SrFI (space group P4/nmm) was studied in PBE+D3, where its hole mass (harmonic mean over directions) equals 0.874 m_e.